Simulation summary

rutile GeO2:F (P42/mnm) with F_O on 2.08% of O sites, 1.5×10²¹ cm⁻³, periodic dopants in charge state q = 0, undoped lattice parameters from r2SCAN, w/o SOC by LAK on r2SCAN geometries (remark: not checked against measurements) -> Fermi level above the conduction band edge (undoped host with as many electrons in jellium) 1.265 eV
uncovered (111) face of In2O3 in its bixbyite form, C atom (bonded to 3 H and Si; C-Si 1.86 Å) of intact adsorbed SiMe3(NMe2), θ = 0.56 nm⁻² by PBEsol ΔSCF on r2SCAN+rVV10 geometries (remark: not checked against measurements) -> core-level C 1s binding-energy shift (relative to C bonded to 3 H and Si in gaseous SiMe3(NMe2)) -0.56 eV
tetragonal (P42/nmc) ZrO2 with La on 6.25% of the cation sites, compensating vacancies on 1.56% of the O sites and uncompensated vacancies on 3.12% of the O sites, stress-free, one quasi-random Zr30La2O61 cell by HSE06 on r2SCAN+rVV10 geometries (remark: the same calculation in r2SCAN+rVV10 missed its lab check) -> energy relative to the polar Pca21 phase -12.8 meV per formula unit
amorphous In-Ga mixed oxide with a molar In-to-Ga ratio of 1:2, O atom (bonded to 2 In and 1 Ga; 3.10 Å from the defect) (the higher in coupling of 2 such) at an O vacancy holding one H (charge -1; as H on metal; the missing O was bonded to 1 In and 2 Ga; nearest metals Ga at 1.8 Å, In at 2.1 Å, Ga at 2.4 Å, In at 3.0 Å and Ga at 3.6 Å) by HSE06 on r2SCAN geometries (remark: such values missed their lab check; a learned potential made the glass; it may ionize in a larger cell; metals trap two of the electrons, and in HSE06 such forms are almost never as stable as charge +1) -> quadrupole coupling C_Q of ¹⁷O 5.40 MHz
vapor-phase oxidative addition (OA) step Ru(CO)3 + H2S → RuH(SH)(CO)3 by collision theory for hard spheres 5 Å across (remark: not checked against measurements; no saddle was found, and the real rate may be far lower; may be far slower at low pressure) -> log10 of an upper bound on the rate constant in cm³ molecule⁻¹ s⁻¹ (100 °C, high-pressure limit) -9.4, log10 of an upper bound on the rate constant in cm³ molecule⁻¹ s⁻¹ (200 °C, high-pressure limit) -9.3, log10 of an upper bound on the rate constant in cm³ molecule⁻¹ s⁻¹ (300 °C, high-pressure limit) -9.3, log10 of an upper bound on the rate constant in cm³ molecule⁻¹ s⁻¹ (400 °C, high-pressure limit) -9.3
hexagonal lanthanum(III) oxide, Sc_La defect, charge +1, spin 1/2, about Cs symmetry, nucleus: Sc with 4 O at 1.99 to 2.02 Å, part of the defect, 3.15 Å from the atom with the most spin by DD-PBE0 on HSE06 geometries (remark: transition-metal guests' couplings missed their lab check) -> isotropic ⁴⁵Sc hyperfine coupling a -8.44 MHz, axial ⁴⁵Sc hyperfine coupling b (A∥ = a + 2b) -0.43 MHz
(0001) surface of β-Si3N4 with NH2 and NH coverages of 6.0 and 6.0 nm⁻², C atom (in a molecule with no bond to the surface; bonded to 2 H and 2 C) of intact adsorbed Si(nPr)(OMe)3, θ = 0.67 nm⁻² by r2SCAN ΔSCF on r2SCAN+rVV10 geometries (remark: not checked against measurements) -> core-level C 1s binding-energy shift (relative to C bonded to 2 H and 2 C in gaseous Si(nPr)(OMe)3) -0.80 eV, initial-state part of the C 1s shift (relative to C bonded to 2 H and 2 C in gaseous Si(nPr)(OMe)3) 0.02 eV, final-state (screening) part of the C 1s shift (relative to C bonded to 2 H and 2 C in gaseous Si(nPr)(OMe)3) -0.82 eV
amorphous In-Ga-Zn oxide (In:Ga:Zn = 1:4:1), Ga atom (bonded to 4 O; 3.13 Å from the defect) at an O vacancy holding two H (charge 0; as two H on metals; the missing O was bonded to 3 Ga and 1 Zn; nearest metals Ga at 1.7 Å, Ga at 2.0 Å, Ga at 2.4 Å, Zn at 2.7 Å and Ga at 3.5 Å) by LAK on r2SCAN geometries (remark: such values missed their lab check; a learned potential made the glass) -> quadrupole coupling C_Q of ⁷¹Ga 8.8 MHz
wurtzite Al0.67Sc0.33N with Hf on 8.33% of the cation sites and C on 8.33% of the anion sites, stress-free, one quasi-random Al28Sc16Hf4C4N44 cell by r2SCAN+rVV10 -> mean Bader charge of Al 2.48 e, mean Bader charge of Sc 1.88 e, mean Bader charge of Hf 2.25 e, mean Bader charge of N -2.23 e, mean Bader charge of C -2.65 e
a shorted capacitor of polar (Pca21) ZrO2 (001) between Ti-ended TiN(111) electrodes, 8 cation planes thick, rock-salt TiN strained to fit the film, abrupt single-domain model, polarization counted from cubic fluorite, with 1/2 O removed and 1/2 N added for each outermost cation at its top interface, polarized toward the top interface by r2SCAN+rVV10 (remark: not checked against measurements; includes any change in the interface's reconstruction) -> energy change from the stoichiometric interface (relative to O2 and N2 at 0 K, uncorrected) 1.73 eV per O replaced
Rh(C2H4)2(acac) + Si2H6 → Rh(C2H4)2(SiH3)2(acac) (gas phase, oxidative addition), acac: acetylacetonate by transition-state theory with Eckart tunneling on ωB97M-V//ωB97X-D3(BJ) (remark: this method missed its lab check on rates; may be far slower at low pressure) -> log10 of the reaction probability per collision (100 °C, high-pressure limit) -13.2, log10 of the reaction probability per collision (200 °C, high-pressure limit) -11.6, log10 of the reaction probability per collision (300 °C, high-pressure limit) -10.5, log10 of the reaction probability per collision (400 °C, high-pressure limit) -9.8
amorphous In-Zn mixed oxide with a molar In-to-Zn ratio of 1:2, O atom (bonded to 2 In and 2 Zn; 3.21 Å from the defect) at interstitial H (charge -1; as H on metal; nearest metals Zn at 1.7 Å, Zn at 1.8 Å, In at 2.9 Å, Zn at 3.0 Å and Zn at 3.2 Å) by r2SCAN meta-GGA (remark: not checked against measurements; a learned potential made the glass; usually not the lowest form at this charge; without the cell's charged background, about 0.2 eV higher per unit of positive charge; with the core hole its sign may differ) -> initial-state O 1s binding-energy shift (relative to its element's mean in the defect-free film) 0.20 eV, initial-state O 1s binding-energy shift (relative to the same atom without the defect) 0.00 eV
trinickel silicide (space group Pm-3m, #221), Ru_Ni defect, element-rich limits at μ_i = μ_i(pure element) or where a vacancy formation energy reaches zero, other compounds neglected by RPBE on r2SCAN geometries (remark: not checked against measurements) -> solution energy (Ni-rich, Ru from bulk Ru) 0.78 eV, solution energy (Si-rich, Ru from bulk Ru) 0.21 eV
[Cd(C2O4)2(H2O)2]²⁻ dissolved in water, distorted octahedral, singlet, ligand bound by 4 carboxyl O; ligand, in any protonation state: oxalate by ωB97M-V/SMD//B3LYP-D4 with no outer waters -> lowest Wiberg bond order from Cd to the ligand's carboxyl O 0.11, highest Wiberg bond order from Cd to the ligand's carboxyl O 0.12, lowest Wiberg bond order from Cd to water 0.08, highest Wiberg bond order from Cd to water 0.09
HfOF2 (amorphous), reaction Hf(C2H5)2* + F* + C2H6(g) → Hf(C2H5)3* + HF(g) at a top Hf atom (originally bonded to 6 F), 1.39 nm² surface cell by RPBE//r2SCAN+rVV10 (remark: not checked against measurements; one site of one small amorphous model) -> reaction energy of the ligand's uptake 2.84 eV
clean MgO(100) surface, C atom (bonded to 3 H and N; one of 4 alike) of intact adsorbed W(NtBu)2(NMe2)2, θ = 0.57 nm⁻² by HSE06 ΔSCF on r2SCAN+rVV10 geometries (remark: its lab check passed, but had no case like this) -> core-level C 1s binding energy (from the vacuum level of the adsorbate-free surface, calibrated to one measured line) 289.79 eV